We ran optB86b-vdW on ordered Zr₀.₅Hf₀.₅Ru [P4/mmm, #123] and found that its cell volume per atom is 16.9 Å^3/atom.